Calculated properties

| Crystal | System | Method | Remark | ⁶⁷Zn NMR quadrupolar coupling parameter C_Q [MHz] |
|---|---|---|---|---|
| a-InGaZnO4 cooled at a rate of 270 × 10¹² K/s | Zn atom (bonded to 4 O; 3.95 Å from the defect) at an O vacancy (charge 0; the missing O was bonded to 2 In and 2 Zn; nearest metals Zn at 1.7 Å, In at 1.9 Å, In at 2.1 Å, Zn at 2.6 Å and Zn at 3.2 Å) | LAK on r2SCAN geometries | such values missed their lab check; a learned potential made the glass | 31.1 |